| Crystal | Symmetry | Functional | Formation enthalpy [eV per atom] |
|---|---|---|---|
| Hf5Ni2Bi | #140 | r2SCAN | -0.30 |